DFT results

compound; space group; case; functional; remark; result
Mg2FeGa3; Cmcm; (010) surface, 8.5 Å film; PBEsol; -; E_surf 1.41 J/m^2
As1 Ga3 P1 Sb1; #36; -; HSE06; -; "lattice constant a 4.059 angstrom; cell length b 21.10 angstrom; unit-cell edge length c 6.689 angstrom; crystal density 5.064 g/cm^3; avg. NN distance rNN 2.432 angstrom; shortest interatomic contact 2.373 angstrom"
Nb2TaVGe4Sb4; I4mm; -; LAK; doubtful: it includes the strain energy of another functional's geometry; energy relative to the composition-weighted average of NbVGe2Sb2 and NbTaGe2Sb2 in their P4mm forms 4.817 meV atom⁻¹
InAlPAs; P1; neutral P vacancy (next to 3 Al and 1 In), 32-atom cell; r2SCAN; -; "total spin moment ms of the cell 0.997 Bohr magnetons; maximum local spin moment 0.107 Bohr magnetons"
Co6BSn2; Fm-3m; (111) surface, 4.3 Å film; r2SCAN; -; "avg. NN distance rNN 2.099 angstrom; geometric slab thickness excluding atomic radii 2.916 angstrom; shortest interatomic contact 1.932 angstrom"
Mg2 Pd1 Sn2; -; slab cut parallel to the (101) plane, film thickness ~9 Å, plane indexed on the ordered lattice, Zn replacing the outermost Mg atoms; HSE06; -; calculated band gap 0.00 eV
HfZrMoZn; P4mm; neutral Zr-on-Zn antisite, 32-atom cell; r2SCAN; -; "average nearest-neighbor outward relaxation at the defect site 0.004 angstrom; greatest distance moved by any host atom 0.201 angstrom"
Mo1 Nb1 Se8 Ta2; #44; neutral point defect V(Se) (site 4 of 4), 24-atom simulation cell, with respect to the elemental phases; SevenNet-0 (machine-learned potential); doubtful: it includes the strain energy of another functional's geometry; ΔEf 2.35 eV
Ga4Si2TeSe; I-4; -; MS-PBEl; -; effective mass of electrons 0.18 mₑ
Ag2 Ge4 La3 Rh2; #71; point defect Pd(Ag), 1/6 substitution; PBEsol; doubtful: it relaxed to a cell whose proportions differ from the given one's by over 8%; DOS within ~0.4 eV of EF 0.602 states/eV per atom
Cr1 Na1 Se2; #164; neutral point defect V(Se), 36-atom simulation cell, with respect to the elemental phases; r2SCAN; -; ΔEf 3.06 eV
fluorite-type NiSi2; -; point defect Hf(Ni), 1/8 substitution; PBEsol; -; DOS within ~0.4 eV of EF 0.376 states/eV per atom
Cu2 Rb2 Te4 Ti1; #21; point defect Cd(Cu) (site 2 of 2), 1/8 substitution; PBEsol; -; substitution energy 0.56 eV
RhCoNiAl3; P4mm; -; PBEsol; -; "C13 154.1 GPa; C33 257.5 GPa; C44 131.2 GPa; maximum local spin moment 0.414 Bohr magnetons; Poisson's ratio (Voigt–Reuss–Hill average) 0.285; longitudinal acoustic velocity (polycrystalline average) 6.777 km s⁻¹"
UIrGa5; P4/mmm; Al substituting for Ga (12-fold site), 1 in 20; r2SCAN; -; substitution energy 0.05 eV
As1 Sc4 Se3; #139; point defect Sb(As), 1/4 substitution; TM; -; DOS within ~0.4 eV of EF 0.523 states/eV per atom
Al1 Cu1 Ge1; #216; -; rSCAN; -; DOS within ~0.4 eV of EF 0.233 states/eV per atom
(100)-oriented O2 V1 surface; #87; film thickness 10.0 Å; HSE06; -; magnetic moment per atom 0.33 μB/atom
(11-20)-oriented As2 Ga5 N2 Sb1 surface; #160; film thickness 3.7 Å; r2SCAN; -; E_surf 0.07 J/m^2
Ag5 Ga6 Mg1; #12; -; LDA; doubtful: it includes the strain energy of another functional's geometry; ΔEf -0.04 eV/atom
Au1 Co1 S2; #13; neutral point defect S(Au), cell size N_atoms = 32; r2SCAN; -; greatest distance moved by any host atom 0.128 angstrom
Hf3 S10 Ta1 Zr1; #156; neutral point defect V(S) (site 4 of 10), 45-atom simulation cell, with respect to the elemental phases; LDA; doubtful: it includes the strain energy of another functional's geometry; ΔEf 2.67 eV
Hg2Zn3Se4Te; R3m; -; LDA; -; calculated E_LUMO − E_HOMO 0.000 eV
HfNb2B4; Immm; C substituting for B (9-fold site), 1 in 20; r2SCAN; -; substitution energy 1.70 eV